Simulation summary

1. VO<sub>2</sub> (Cmcm): r²SCAN magnetic moment per atom 0.33 Bohr magnetons per atom
2. In<sub>4</sub>AlN<sub>3</sub>As<sub>2</sub> (Cm), ε_[010] = -2%, uniaxial: PET-OMat-S (machine-learned potential) cell volume per atom 19.0 Å³ per atom
3. TaTe<sub>2</sub> (R-3m): BEEF-vdW density of electronic states g(E) within roughly 0.2 eV on either side of the Fermi level 0.650 states/eV per atom
4. PbTiAs<sub>2</sub>O<sub>8</sub> (C2/m), (010) in-plane biaxial strain of +4.5%, no out-of-plane cell relaxation: HSE (remark: doubtful) electron band mass 1.29 mₑ
5. Pb<sub>2</sub>Cd<sub>2</sub>SnS<sub>5</sub> (I4mm): PET-OMAD-S (machine-learned potential) (remark: without LO-TO splitting) highest Γ-point phonon frequency 274 cm-1
6. Mg<sub>4</sub>CdBeS<sub>6</sub> (P2/m): r²SCAN electron band mass 0.33 mₑ
7. Y<sub>2</sub>Cr<sub>2</sub>C<sub>3</sub> (C2/m), +1% equibiaxial strain in (001): r²SCAN distance from carbon to the furthest atom in its first coordination sphere 1.966 Å, strain component in the direction normal to (001) -0.852 %
8. LiTiPt2 (P4/mmm): DFT-LDA cell volume per atom 13.8 Å³ per atom
9. MgCd2Hg2S5 (C2/m): OFR2 density of electronic states g(E) within roughly 0.2 eV on either side of the Fermi level 0.215 states/eV per atom
10. C<sub>18</sub>H<sub>12</sub>ClN<sub>3</sub>O<sub>3</sub> (P-1), at p = 8 GPa: HSE06+D3(BJ) calculated VBM–CBM gap 2.88 eV
11. Lu2Pd5B4 (Fmmm): HSE formation energy -0.43 eV atom⁻¹
12. Ga<sub>2</sub>BPAs<sub>2</sub> (Imm2), +3% equibiaxial strain in (001): SOGGA11-X calculated minimum direct band gap 3.104 eV